Simulation summary

When cleavage on the (110) plane of NiSi (space group Pnma) (MnP-type structure, axes b < a < c, a corrugated cut whose sides interlock by 0.40 Å, with Si outermost on both sides) is calculated with DFT-r2SCAN (remark: not checked against measurements; this cut was chosen for its relaxed work, and a flat one may break fewer bonds), the rigid W_sep (both faces together, unrelaxed) is 4.67 J m⁻², the σ_max of the rigid traction–separation curve is 28.8 GPa, the opening δ at σ_max is 0.6 angstrom and the rigid separation energy per cut bond is 0.55 eV. When cleavage along the (001) plane of orthorhombic dimolybdenum carbide (space group Pbcn) (ζ-Fe2N-type structure, axes a < c < b, a cut that shares one atomic plane's atoms between the two sides, with C outermost on both sides) is calculated with DFT-r2SCAN (remark: not checked against measurements; this cut was chosen for its relaxed work, and a flat one may break fewer bonds), the rigid W_sep (both faces together, unrelaxed) is 7.44 J m⁻², the σ_max of the rigid traction–separation curve is 50.6 GPa, the opening δ at σ_max is 0.6 angstrom and the rigid separation energy per cut bond is 2.21 eV.